Relaxed structures from a DFT study of Sc at the coincidence interface of Cu(111) with Ru(0001)

They can include metastable forms and reference structures, such as a clean host or a free molecule. Learned potentials proposed many of the starting structures, and made any amorphous part.

A periodic cell (Cu90Ru48Sc), relaxed in r2SCAN with the first 25 atoms held:
139
Lattice="8.8487 2.1895 0 -6.3205 6.5684 0 0 0 23.3596" pbc="T T T"
Ru 1.865 1.82 19.224
Ru -0.64 2.51 19.224
Ru 6.286 2.876 19.211
Ru 3.736 3.631 19.201
Ru 1.248 4.398 19.211
Ru -1.245 5.075 19.206
Ru 5.706 5.415 19.201
Ru -3.764 5.81 19.211
Ru 3.176 6.228 19.201
Ru -6.305 6.564 19.224
Ru 0.625 6.946 19.206
Ru -1.931 7.631 19.206
Cu 0.414 1.442 21.442
Cu 3.009 1.428 21.478
Cu 5.542 1.465 21.459
Cu 1.751 3.516 21.503
Cu -0.872 3.696 21.478
Cu 6.797 3.752 21.503
Cu 0.398 5.747 21.459
Cu -4.779 5.815 21.503
Cu -2.171 5.871 21.459
Cu 1.633 7.959 21.478
Cu 4.341 3.645 21.597
Cu -3.459 3.742 21.597
Cu 2.886 5.696 21.597
Cu 1.67 0.763 0.169
Cu -2.135 2.948 0.215
Cu 0.381 2.922 0.171
Cu 2.95 2.927 0.218
Cu 5.511 2.919 0.232
Cu 8.003 2.915 0.172
Cu -0.892 5.127 0.186
Cu 1.63 5.08 0.23
Cu -3.41 5.169 0.225
Cu -2.105 7.328 0.187
Cu 0.407 7.279 0.188
Cu 2.915 7.291 0.217
Cu 4.194 5.119 0.275
Cu -0.879 2.215 2.247
Cu 1.648 2.232 2.249
Cu -5.917 6.606 2.246
Cu 4.193 2.229 2.266
Cu 6.732 2.207 2.259
Cu -2.149 4.417 2.264
Cu 0.367 4.404 2.259
Cu 2.91 4.41 2.286
Cu 5.453 4.407 2.286
Cu -3.398 6.626 2.256
Cu -0.872 6.602 2.252
Cu 1.656 6.591 2.269
Cu 4.184 6.611 2.284
Cu 0.376 1.525 4.306
Cu 2.907 1.53 4.312
Cu 5.444 1.514 4.312
Cu -3.413 3.704 4.332
Cu -0.894 3.701 4.318
Cu 1.634 3.711 4.325
Cu 4.171 3.707 4.335
Cu 6.705 3.692 4.319
Cu -4.667 5.907 4.319
Cu -2.147 5.898 4.309
Cu 0.381 5.892 4.316
Cu 2.913 5.897 4.337
Cu 1.665 8.085 4.312
Cu 1.625 0.835 6.359
Cu -2.163 2.971 6.371
Cu 0.355 3.013 6.386
Cu 2.882 3.013 6.383
Cu 5.421 2.986 6.382
Cu 7.965 2.998 6.379
Cu -3.412 5.186 6.373
Cu -0.893 5.19 6.366
Cu 1.639 5.199 6.39
Cu 4.166 5.183 6.401
Cu -2.161 7.382 6.355
Cu 0.399 7.384 6.35
Cu 2.929 7.387 6.386
Cu 1.58 2.331 8.449
Cu 4.097 2.284 8.419
Cu 6.691 2.297 8.425
Cu -2.152 4.428 8.404
Cu -3.462 6.677 8.39
Cu -0.879 6.701 8.375
Cu 1.683 6.709 8.431
Cu 0.368 0.12 8.452
Cu -0.906 2.277 8.459
Cu 5.405 4.431 8.461
Cu 0.363 4.527 8.452
Cu 2.886 4.498 8.468
Cu 4.197 6.654 8.464
Cu 5.333 1.726 10.416
Cu 2.731 1.567 10.468
Cu -3.409 3.621 10.524
Cu -0.739 3.716 10.499
Cu -4.798 5.865 10.494
Cu 0.475 6.125 10.452
Cu 1.54 8.25 10.541
Cu 0.353 1.53 10.573
Cu 4.046 3.734 10.574
Cu 6.686 3.812 10.553
Cu 1.631 3.859 10.557
Sc -2.147 5.914 10.619
Cu 2.931 5.971 10.575
Ru 3.427 2.156 12.809
Ru 0.838 2.862 12.803
Ru 7.818 3.234 12.808
Ru -1.724 3.611 12.806
Ru 5.297 3.982 12.813
Ru 2.749 4.686 12.83
Ru 0.189 5.38 12.812
Ru 4.624 6.573 12.802
Ru -4.819 6.922 12.791
Ru 2.117 7.233 12.805
Ru -0.385 7.955 12.806
Ru -2.321 6.187 12.993
Ru 1.903 1.798 14.936
Ru -0.63 2.517 14.934
Ru 6.323 2.888 14.926
Ru 3.799 3.624 14.949
Ru 1.272 4.338 14.946
Ru 5.678 5.439 14.942
Ru 0.641 6.889 14.918
Ru 2.534 8.719 14.929
Ru -1.253 5.053 14.97
Ru -3.81 5.8 14.991
Ru 3.163 6.167 14.955
Ru -1.883 7.653 14.977
Ru 3.363 2.168 17.108
Ru 0.837 2.897 17.097
Ru 7.791 3.251 17.092
Ru -1.688 3.613 17.105
Ru 5.262 3.979 17.112
Ru 2.733 4.725 17.114
Ru 0.212 5.455 17.085
Ru -2.311 6.178 17.09
Ru 4.64 6.536 17.123
Ru -4.848 6.915 17.107
Ru 2.105 7.276 17.094
Ru -0.415 7.998 17.084

A periodic cell (Cu90Ru48Sc), relaxed in r2SCAN with the first 25 atoms held:
139
Lattice="8.8487 2.1895 0 -6.3205 6.5684 0 0 0 23.3596" pbc="T T T"
Ru 1.865 1.82 19.224
Ru -0.64 2.51 19.224
Ru 6.286 2.876 19.211
Ru 3.736 3.631 19.201
Ru 1.248 4.398 19.211
Ru -1.245 5.075 19.206
Ru 5.706 5.415 19.201
Ru -3.764 5.81 19.211
Ru 3.176 6.228 19.201
Ru -6.305 6.564 19.224
Ru 0.625 6.946 19.206
Ru -1.931 7.631 19.206
Cu 0.414 1.442 21.442
Cu 3.009 1.428 21.478
Cu 5.542 1.465 21.459
Cu 1.751 3.516 21.503
Cu -0.872 3.696 21.478
Cu 6.797 3.752 21.503
Cu 0.398 5.747 21.459
Cu -4.779 5.815 21.503
Cu -2.171 5.871 21.459
Cu 1.633 7.959 21.478
Cu 4.341 3.645 21.597
Cu -3.459 3.742 21.597
Cu 2.886 5.696 21.597
Cu 1.711 0.702 0.169
Cu -2.092 2.893 0.218
Cu 0.421 2.864 0.172
Cu 2.991 2.869 0.215
Cu 5.553 2.865 0.221
Cu 8.046 2.858 0.169
Cu 1.67 5.02 0.228
Cu -3.365 5.112 0.234
Cu -0.849 5.071 0.189
Cu 0.449 7.222 0.185
Cu 2.96 7.233 0.217
Cu -2.064 7.271 0.185
Cu 4.236 5.062 0.274
Cu -0.796 2.101 2.249
Cu 1.73 2.117 2.246
Cu -5.835 6.494 2.247
Cu 4.276 2.122 2.258
Cu 6.811 2.101 2.252
Cu -2.065 4.308 2.271
Cu 0.448 4.29 2.26
Cu 2.989 4.3 2.28
Cu 5.535 4.3 2.284
Cu -3.314 6.517 2.264
Cu -0.792 6.492 2.25
Cu 1.737 6.481 2.262
Cu 4.267 6.5 2.287
Cu 0.506 1.35 4.313
Cu 3.038 1.371 4.312
Cu -3.29 3.544 4.341
Cu -0.771 3.531 4.322
Cu 1.753 3.536 4.315
Cu 6.827 3.537 4.321
Cu 4.285 3.554 4.324
Cu -4.542 5.742 4.322
Cu -2.026 5.737 4.32
Cu 0.496 5.728 4.307
Cu 3.029 5.735 4.329
Cu -0.758 7.927 4.305
Cu 1.777 7.922 4.306
Cu 0.538 7.167 6.343
Cu 1.829 0.611 6.365
Cu -2.002 2.768 6.398
Cu 0.52 2.763 6.385
Cu 3.046 2.802 6.386
Cu 5.566 2.801 6.354
Cu 8.125 2.781 6.376
Cu -3.25 4.975 6.396
Cu -0.736 4.958 6.367
Cu 1.785 4.961 6.353
Cu 4.314 4.987 6.403
Cu -1.985 7.172 6.369
Cu 3.079 7.177 6.365
Cu 4.312 2.046 8.415
Cu 6.829 2.049 8.375
Cu 0.559 4.175 8.415
Cu -5.695 6.436 8.409
Cu -3.179 6.401 8.448
Cu -0.672 6.387 8.391
Cu 1.852 6.409 8.363
Cu -0.719 1.984 8.492
Cu 1.828 2.036 8.468
Cu -1.958 4.177 8.452
Cu 3.069 4.24 8.467
Cu 5.574 4.228 8.461
Cu 4.362 6.43 8.473
Cu 0.68 5.589 10.385
Cu -0.842 7.769 10.401
Cu 3.059 1.194 10.533
Cu -0.614 3.429 10.549
Cu 4.305 3.399 10.55
Cu 6.728 3.532 10.537
Cu -1.804 5.539 10.496
Cu -4.354 5.663 10.54
Cu 3.208 5.689 10.55
Cu 0.609 1.383 10.566
Cu -3.192 3.483 10.585
Cu 1.915 3.496 10.563
Sc 1.814 7.945 10.593
Ru -1.033 1.095 12.816
Ru 5.918 1.475 12.834
Ru 3.366 2.204 12.821
Ru 0.811 2.908 12.813
Ru -1.718 3.657 12.828
Ru 5.283 4.023 12.827
Ru 2.715 4.701 12.831
Ru 0.165 5.469 12.818
Ru -2.367 6.245 12.817
Ru 4.6 6.553 12.821
Ru -4.862 6.921 12.794
Ru 2.108 7.23 12.925
Ru 4.407 1.093 14.926
Ru 1.88 1.818 14.935
Ru 6.312 2.914 14.94
Ru 3.783 3.646 14.946
Ru 1.245 4.371 14.93
Ru -1.29 5.102 14.924
Ru -3.807 5.825 14.94
Ru 0.606 6.923 14.949
Ru -0.649 2.549 14.959
Ru 5.674 5.46 14.963
Ru 3.161 6.184 14.996
Ru 2.522 8.755 14.958
Ru 3.358 2.176 17.093
Ru 0.831 2.91 17.097
Ru 7.781 3.265 17.107
Ru -1.693 3.636 17.101
Ru 5.252 3.99 17.117
Ru 2.721 4.73 17.118
Ru 0.194 5.463 17.083
Ru -2.32 6.191 17.076
Ru 4.64 6.555 17.123
Ru -4.846 6.92 17.105
Ru 2.093 7.289 17.106
Ru -0.437 8.012 17.085

A periodic cell (Cu90Ru48Sc), relaxed in r2SCAN with the first 25 atoms held:
139
Lattice="8.8487 2.1895 0 -6.3205 6.5684 0 0 0 23.3596" pbc="T T T"
Ru 1.865 1.82 19.224
Ru -0.64 2.51 19.224
Ru 6.286 2.876 19.211
Ru 3.736 3.631 19.201
Ru 1.248 4.398 19.211
Ru -1.245 5.075 19.206
Ru 5.706 5.415 19.201
Ru -3.764 5.81 19.211
Ru 3.176 6.228 19.201
Ru -6.305 6.564 19.224
Ru 0.625 6.946 19.206
Ru -1.931 7.631 19.206
Cu 0.414 1.442 21.442
Cu 3.009 1.428 21.478
Cu 5.542 1.465 21.459
Cu 1.751 3.516 21.503
Cu -0.872 3.696 21.478
Cu 6.797 3.752 21.503
Cu 0.398 5.747 21.459
Cu -4.779 5.815 21.503
Cu -2.171 5.871 21.459
Cu 1.633 7.959 21.478
Cu 4.341 3.645 21.597
Cu -3.459 3.742 21.597
Cu 2.886 5.696 21.597
Cu 1.682 0.737 0.171
Cu -2.121 2.922 0.216
Cu 0.393 2.896 0.172
Cu 2.962 2.901 0.218
Cu 5.522 2.894 0.225
Cu 8.018 2.889 0.171
Cu -3.395 5.143 0.228
Cu -0.878 5.1 0.182
Cu 1.643 5.052 0.228
Cu -2.093 7.303 0.185
Cu 0.422 7.254 0.184
Cu 2.932 7.268 0.214
Cu 4.206 5.093 0.275
Cu -0.845 6.549 2.241
Cu -0.85 2.161 2.25
Cu 1.673 2.182 2.253
Cu 4.217 2.18 2.263
Cu 6.755 2.161 2.25
Cu -2.119 4.367 2.262
Cu 0.395 4.352 2.259
Cu 2.935 4.36 2.286
Cu 5.479 4.355 2.283
Cu 1.687 6.544 2.257
Cu -5.89 6.557 2.25
Cu -3.371 6.578 2.258
Cu 4.212 6.563 2.284
Cu 0.422 1.446 4.326
Cu 5.48 1.434 4.296
Cu 2.944 1.458 4.321
Cu -3.37 3.629 4.325
Cu -0.848 3.62 4.316
Cu 1.672 3.635 4.332
Cu 4.206 3.633 4.329
Cu 6.745 3.621 4.321
Cu -4.626 5.837 4.32
Cu -2.105 5.824 4.303
Cu 0.429 5.823 4.296
Cu 2.952 5.828 4.329
Cu 1.694 8.018 4.303
Cu 5.468 2.876 6.349
Cu -0.818 5.09 6.327
Cu 0.439 7.288 6.342
Cu 1.692 0.728 6.401
Cu -2.104 2.881 6.375
Cu 0.414 2.9 6.408
Cu 2.933 2.917 6.398
Cu 8.014 2.909 6.395
Cu -3.359 5.091 6.361
Cu 1.697 5.103 6.385
Cu 4.214 5.091 6.381
Cu -2.114 7.28 6.355
Cu 2.96 7.309 6.356
Cu -0.817 6.556 8.345
Cu 4.165 2.156 8.414
Cu 6.735 2.168 8.415
Cu -2.051 4.349 8.365
Cu 5.467 4.303 8.4
Cu 0.459 4.377 8.438
Cu -3.367 6.512 8.446
Cu 1.721 6.594 8.409
Cu 4.21 6.565 8.402
Cu -0.86 2.175 8.517
Cu 1.675 2.183 8.496
Cu 2.972 4.393 8.488
Cu -5.889 6.58 8.468
Cu 5.382 1.435 10.409
Cu -1.965 5.806 10.393
Cu 0.472 5.948 10.419
Cu 2.884 1.286 10.537
Cu 6.699 3.539 10.546
Cu -4.709 5.798 10.545
Cu 1.636 8.086 10.512
Cu 0.406 1.465 10.598
Cu 4.143 3.508 10.559
Sc -3.313 3.581 10.618
Cu -0.635 3.697 10.554
Cu 1.769 3.654 10.558
Cu 2.893 5.887 10.563
Ru 1.474 0.369 12.822
Ru 3.394 2.18 12.829
Ru 0.819 2.884 12.818
Ru 7.82 3.244 12.819
Ru 5.287 3.971 12.835
Ru 2.752 4.687 12.818
Ru 0.194 5.406 12.83
Ru -2.35 6.194 12.817
Ru 2.112 7.242 12.83
Ru -0.386 8 12.829
Ru -1.682 3.626 12.857
Ru 4.581 6.581 12.862
Ru 1.897 1.806 14.948
Ru 6.322 2.893 14.948
Ru 1.261 4.353 14.941
Ru -1.278 5.09 14.926
Ru 0.633 6.903 14.919
Ru -1.896 7.649 14.92
Ru 2.531 8.728 14.95
Ru -0.638 2.523 14.96
Ru 3.787 3.634 14.961
Ru 5.678 5.444 14.953
Ru -3.792 5.819 14.963
Ru 3.156 6.168 14.98
Ru 3.366 2.165 17.1
Ru 0.837 2.903 17.101
Ru 7.787 3.256 17.101
Ru -1.688 3.627 17.101
Ru 5.258 3.984 17.118
Ru 2.729 4.728 17.119
Ru 0.202 5.459 17.077
Ru -2.312 6.184 17.081
Ru 4.641 6.547 17.119
Ru -4.845 6.915 17.105
Ru 2.098 7.281 17.103
Ru -0.428 7.996 17.079

A periodic cell (Cu90Ru48Sc), relaxed in r2SCAN with the first 25 atoms held:
139
Lattice="8.8487 2.1895 0 -6.3205 6.5684 0 0 0 23.3596" pbc="T T T"
Ru 1.865 1.82 19.224
Ru -0.64 2.51 19.224
Ru 6.286 2.876 19.211
Ru 3.736 3.631 19.201
Ru 1.248 4.398 19.211
Ru -1.245 5.075 19.206
Ru 5.706 5.415 19.201
Ru -3.764 5.81 19.211
Ru 3.176 6.228 19.201
Ru -6.305 6.564 19.224
Ru 0.625 6.946 19.206
Ru -1.931 7.631 19.206
Cu 0.414 1.442 21.442
Cu 3.009 1.428 21.478
Cu 5.542 1.465 21.459
Cu 1.751 3.516 21.503
Cu -0.872 3.696 21.478
Cu 6.797 3.752 21.503
Cu 0.398 5.747 21.459
Cu -4.779 5.815 21.503
Cu -2.171 5.871 21.459
Cu 1.633 7.959 21.478
Cu 4.341 3.645 21.597
Cu -3.459 3.742 21.597
Cu 2.886 5.696 21.597
Cu 1.69 0.754 0.169
Cu -2.112 2.94 0.215
Cu 0.401 2.914 0.172
Cu 2.97 2.919 0.216
Cu 5.533 2.912 0.227
Cu 8.027 2.908 0.169
Cu -0.87 5.119 0.186
Cu 1.65 5.071 0.232
Cu -3.388 5.16 0.226
Cu -2.083 7.318 0.182
Cu 0.429 7.271 0.186
Cu 2.937 7.284 0.217
Cu 4.213 5.111 0.272
Cu 1.688 2.217 2.249
Cu -5.875 6.592 2.247
Cu -0.83 6.587 2.25
Cu -0.835 2.199 2.252
Cu 4.235 2.211 2.256
Cu 6.777 2.196 2.251
Cu -2.106 4.401 2.264
Cu 0.408 4.388 2.264
Cu 2.949 4.394 2.285
Cu 5.493 4.393 2.278
Cu -3.355 6.611 2.253
Cu 1.697 6.577 2.267
Cu 4.225 6.594 2.283
Cu 0.445 1.501 4.315
Cu 2.97 1.506 4.308
Cu 5.515 1.498 4.297
Cu -3.35 3.679 4.33
Cu -0.831 3.677 4.327
Cu 1.692 3.688 4.33
Cu 4.231 3.677 4.319
Cu 6.763 3.681 4.314
Cu -4.604 5.883 4.313
Cu -2.083 5.875 4.306
Cu 0.441 5.871 4.318
Cu 2.97 5.874 4.331
Cu 1.724 8.066 4.309
Cu -2.056 7.361 6.327
Cu 1.723 0.793 6.368
Cu -2.083 2.958 6.4
Cu 0.439 2.975 6.403
Cu 2.958 2.978 6.378
Cu 5.506 2.969 6.369
Cu 8.035 2.987 6.361
Cu 4.24 5.136 6.369
Cu -3.327 5.155 6.364
Cu -0.812 5.155 6.373
Cu 1.714 5.17 6.393
Cu 0.48 7.36 6.357
Cu 3.002 7.359 6.37
Cu 4.219 2.27 8.393
Cu 6.773 2.277 8.415
Cu -3.288 6.639 8.371
Cu 4.281 6.586 8.399
Cu -5.869 6.673 8.409
Cu -0.76 6.652 8.367
Cu 1.788 6.682 8.446
Cu -0.816 2.263 8.492
Cu 1.699 2.255 8.47
Cu -2.064 4.423 8.451
Cu 2.975 4.448 8.46
Cu 5.498 4.423 8.467
Cu 0.472 4.469 8.457
Cu 5.407 1.571 10.408
Cu -1.875 5.889 10.41
Cu 2.967 1.519 10.464
Cu 0.57 6.038 10.464
Cu 1.61 8.205 10.514
Cu 0.409 1.567 10.593
Cu -3.203 3.63 10.574
Cu 1.748 3.72 10.557
Cu 4.195 3.716 10.556
Cu 6.73 3.719 10.55
Cu -0.671 3.781 10.55
Sc -4.552 5.844 10.606
Cu 3.001 5.866 10.563
Ru 3.396 2.185 12.831
Ru 0.825 2.885 12.821
Ru 7.818 3.226 12.811
Ru -1.713 3.608 12.832
Ru 5.297 3.99 12.831
Ru 2.736 4.68 12.838
Ru 0.18 5.402 12.833
Ru -2.343 6.193 12.831
Ru 4.611 6.507 12.848
Ru 2.117 7.228 12.802
Ru -0.381 7.973 12.825
Ru 1.46 0.397 12.863
Ru -0.64 2.52 14.943
Ru 6.317 2.885 14.929
Ru 1.261 4.352 14.945
Ru -1.28 5.074 14.923
Ru -3.8 5.803 14.944
Ru 0.629 6.896 14.933
Ru -1.9 7.639 14.914
Ru 1.899 1.806 14.966
Ru 3.791 3.63 14.961
Ru 5.678 5.437 14.976
Ru 3.154 6.173 14.973
Ru 2.521 8.716 14.956
Ru 3.367 2.163 17.101
Ru 0.833 2.901 17.101
Ru 7.785 3.254 17.102
Ru -1.687 3.623 17.1
Ru 5.259 3.975 17.118
Ru 2.728 4.726 17.119
Ru 0.199 5.454 17.076
Ru -2.315 6.181 17.082
Ru 4.638 6.545 17.122
Ru -4.845 6.909 17.105
Ru 2.099 7.275 17.105
Ru -0.43 7.997 17.075

A periodic cell (Cu90Ru48Sc), relaxed in r2SCAN with the first 25 atoms held:
139
Lattice="8.8487 2.1895 0 -6.3205 6.5684 0 0 0 23.3596" pbc="T T T"
Ru 1.865 1.82 19.224
Ru -0.64 2.51 19.224
Ru 6.286 2.876 19.211
Ru 3.736 3.631 19.201
Ru 1.248 4.398 19.211
Ru -1.245 5.075 19.206
Ru 5.706 5.415 19.201
Ru -3.764 5.81 19.211
Ru 3.176 6.228 19.201
Ru -6.305 6.564 19.224
Ru 0.625 6.946 19.206
Ru -1.931 7.631 19.206
Cu 0.414 1.442 21.442
Cu 3.009 1.428 21.478
Cu 5.542 1.465 21.459
Cu 1.751 3.516 21.503
Cu -0.872 3.696 21.478
Cu 6.797 3.752 21.503
Cu 0.398 5.747 21.459
Cu -4.779 5.815 21.503
Cu -2.171 5.871 21.459
Cu 1.633 7.959 21.478
Cu 4.341 3.645 21.597
Cu -3.459 3.742 21.597
Cu 2.886 5.696 21.597
Cu 1.685 0.739 0.17
Cu -2.117 2.927 0.213
Cu 0.396 2.899 0.17
Cu 2.967 2.902 0.214
Cu 5.527 2.896 0.226
Cu 8.02 2.892 0.17
Cu -3.392 5.146 0.226
Cu -0.875 5.105 0.185
Cu 1.646 5.055 0.228
Cu -2.089 7.305 0.185
Cu 0.424 7.257 0.185
Cu 2.931 7.269 0.214
Cu 4.211 5.096 0.273
Cu -0.844 2.169 2.245
Cu 1.681 2.188 2.245
Cu -5.886 6.56 2.246
Cu -0.84 6.558 2.249
Cu 4.226 2.185 2.263
Cu 6.764 2.164 2.255
Cu -2.115 4.375 2.264
Cu 0.4 4.359 2.257
Cu 2.943 4.362 2.278
Cu 5.489 4.365 2.277
Cu 1.688 6.547 2.264
Cu -3.365 6.583 2.255
Cu 4.215 6.569 2.278
Cu 0.431 1.453 4.306
Cu 2.957 1.465 4.309
Cu 5.493 1.451 4.309
Cu -3.369 3.644 4.321
Cu -0.843 3.634 4.312
Cu 1.684 3.644 4.317
Cu 4.228 3.647 4.32
Cu 6.756 3.632 4.316
Cu -4.619 5.841 4.316
Cu -2.099 5.836 4.311
Cu 0.427 5.827 4.312
Cu 2.959 5.825 4.322
Cu 1.707 8.017 4.31
Cu 1.705 0.736 6.368
Cu -2.111 2.907 6.359
Cu 0.428 2.914 6.369
Cu 2.969 2.937 6.356
Cu 5.495 2.913 6.377
Cu 8.031 2.91 6.368
Cu -3.353 5.105 6.379
Cu -0.832 5.096 6.361
Cu 1.697 5.106 6.381
Cu 4.228 5.104 6.395
Cu -2.095 7.302 6.358
Cu 0.45 7.296 6.359
Cu 2.982 7.281 6.359
Cu -0.856 2.198 8.411
Cu 1.73 2.216 8.408
Cu 4.208 2.203 8.411
Cu 6.768 2.206 8.427
Cu -2.085 4.349 8.421
Cu 0.452 4.371 8.435
Cu -5.864 6.533 8.41
Cu -3.361 6.558 8.425
Cu -0.817 6.569 8.37
Cu 1.734 6.583 8.42
Cu 2.969 4.404 8.466
Cu 5.474 4.365 8.464
Cu 4.256 6.552 8.466
Cu 5.417 1.456 10.407
Cu -2.01 5.783 10.413
Cu 0.481 5.934 10.425
Cu 3.016 1.339 10.497
Cu 6.633 3.631 10.55
Cu -0.739 3.751 10.517
Cu 1.589 8.059 10.509
Sc 0.444 1.461 10.612
Cu -3.28 3.583 10.572
Cu 4.134 3.626 10.569
Cu 1.742 3.776 10.553
Cu -4.512 5.739 10.553
Cu 3.004 5.932 10.577
Ru 3.375 2.191 12.819
Ru 0.822 2.917 12.842
Ru 7.786 3.226 12.838
Ru -1.712 3.609 12.822
Ru 5.287 3.994 12.831
Ru 2.734 4.697 12.831
Ru 0.192 5.414 12.834
Ru -2.344 6.199 12.835
Ru 4.615 6.554 12.832
Ru -4.821 6.911 12.844
Ru 2.121 7.249 12.821
Ru -0.393 8.003 12.833
Ru -1.276 5.08 14.915
Ru 0.633 6.907 14.916
Ru -1.902 7.647 14.912
Ru 1.893 1.807 14.952
Ru -0.643 2.527 14.952
Ru 6.311 2.897 14.96
Ru 3.786 3.633 14.958
Ru 1.265 4.358 14.963
Ru 5.677 5.445 14.96
Ru -3.798 5.81 14.964
Ru 3.162 6.178 14.963
Ru 2.528 8.729 14.953
Ru 3.365 2.165 17.102
Ru 0.834 2.901 17.105
Ru 7.788 3.257 17.106
Ru -1.688 3.628 17.102
Ru 5.256 3.984 17.117
Ru 2.73 4.731 17.117
Ru 0.198 5.461 17.075
Ru -2.311 6.184 17.078
Ru 4.639 6.545 17.119
Ru -4.846 6.914 17.107
Ru 2.098 7.28 17.102
Ru -0.431 7.996 17.078

A periodic cell (Cu90Ru48Sc), relaxed in r2SCAN with the first 25 atoms held:
139
Lattice="8.8487 2.1895 0 -6.3205 6.5684 0 0 0 23.3596" pbc="T T T"
Ru 1.865 1.82 19.224
Ru -0.64 2.51 19.224
Ru 6.286 2.876 19.211
Ru 3.736 3.631 19.201
Ru 1.248 4.398 19.211
Ru -1.245 5.075 19.206
Ru 5.706 5.415 19.201
Ru -3.764 5.81 19.211
Ru 3.176 6.228 19.201
Ru -6.305 6.564 19.224
Ru 0.625 6.946 19.206
Ru -1.931 7.631 19.206
Cu 0.414 1.442 21.442
Cu 3.009 1.428 21.478
Cu 5.542 1.465 21.459
Cu 1.751 3.516 21.503
Cu -0.872 3.696 21.478
Cu 6.797 3.752 21.503
Cu 0.398 5.747 21.459
Cu -4.779 5.815 21.503
Cu -2.171 5.871 21.459
Cu 1.633 7.959 21.478
Cu 4.341 3.645 21.597
Cu -3.459 3.742 21.597
Cu 2.886 5.696 21.597
Cu 1.684 0.739 0.169
Cu -2.119 2.927 0.218
Cu 0.394 2.899 0.171
Cu 2.965 2.901 0.211
Cu 5.529 2.898 0.223
Cu 8.019 2.893 0.17
Cu -3.394 5.146 0.227
Cu -0.877 5.104 0.187
Cu 1.643 5.055 0.23
Cu -2.09 7.304 0.187
Cu 0.422 7.257 0.185
Cu 2.931 7.268 0.215
Cu 4.206 5.098 0.269
Cu -0.849 2.172 2.25
Cu 1.677 2.186 2.246
Cu -5.889 6.562 2.243
Cu 4.23 2.189 2.253
Cu 6.761 2.167 2.254
Cu -2.118 4.375 2.269
Cu 0.395 4.359 2.263
Cu 2.937 4.356 2.274
Cu 5.475 4.369 2.275
Cu 1.683 6.546 2.262
Cu -3.366 6.582 2.255
Cu -0.843 6.558 2.253
Cu 4.213 6.567 2.282
Cu 0.424 1.455 4.307
Cu 2.969 1.472 4.289
Cu 5.493 1.454 4.312
Cu -3.373 3.646 4.339
Cu -0.851 3.634 4.329
Cu 1.671 3.636 4.327
Cu 4.213 3.643 4.331
Cu 6.733 3.646 4.3
Cu -4.624 5.841 4.311
Cu -2.104 5.836 4.319
Cu 0.421 5.828 4.319
Cu 2.95 5.811 4.306
Cu 1.701 8.019 4.303
Cu 1.732 0.754 6.337
Cu 7.99 2.93 6.341
Cu 2.973 7.26 6.332
Cu -2.115 2.908 6.392
Cu 0.413 2.896 6.407
Cu 2.944 2.932 6.381
Cu 5.474 2.917 6.378
Cu -3.371 5.113 6.395
Cu -0.839 5.099 6.371
Cu 1.683 5.093 6.377
Cu 4.218 5.097 6.396
Cu -2.084 7.308 6.358
Cu 0.455 7.308 6.371
Cu 4.154 2.214 8.425
Cu -2.086 4.362 8.437
Cu 0.418 4.38 8.45
Cu 1.703 6.52 8.42
Cu -3.265 6.572 8.437
Cu -0.8 6.571 8.39
Cu -0.889 2.223 8.495
Cu 6.67 2.177 8.451
Cu 1.691 2.284 8.485
Cu 5.473 4.338 8.472
Cu 2.967 4.421 8.476
Cu 4.305 6.505 8.483
Sc -5.86 6.559 8.526
Cu 5.303 1.467 10.449
Cu -1.987 5.746 10.44
Cu 0.481 5.975 10.449
Cu 2.85 1.361 10.507
Cu -0.701 3.679 10.543
Cu -3.292 3.596 10.583
Cu 4.136 3.65 10.571
Cu 1.728 3.727 10.569
Cu 6.685 3.678 10.553
Cu -4.494 5.75 10.629
Cu 2.969 5.959 10.571
Cu 1.53 8.148 10.617
Cu 0.401 1.501 10.656
Ru 1.468 0.371 12.823
Ru 3.4 2.188 12.821
Ru 0.829 2.89 12.839
Ru 7.815 3.242 12.824
Ru -1.716 3.625 12.832
Ru 5.293 4 12.828
Ru 2.741 4.694 12.827
Ru 0.186 5.406 12.837
Ru -2.345 6.212 12.84
Ru 2.119 7.234 12.845
Ru -0.378 7.997 12.843
Ru 4.611 6.544 12.853
Ru 1.898 1.808 14.944
Ru -0.64 2.529 14.948
Ru 6.317 2.897 14.942
Ru 1.265 4.354 14.946
Ru -1.277 5.084 14.922
Ru -3.798 5.815 14.945
Ru 0.635 6.903 14.927
Ru -1.898 7.648 14.923
Ru 2.528 8.73 14.949
Ru 3.791 3.632 14.961
Ru 5.677 5.446 14.961
Ru 3.163 6.173 14.976
Ru 3.366 2.166 17.101
Ru 0.835 2.902 17.1
Ru 7.788 3.257 17.1
Ru -1.687 3.627 17.101
Ru 5.259 3.983 17.119
Ru 2.728 4.729 17.119
Ru 0.2 5.457 17.079
Ru -2.314 6.185 17.081
Ru 4.641 6.548 17.121
Ru -4.843 6.913 17.103
Ru 2.1 7.28 17.102
Ru -0.428 7.999 17.08
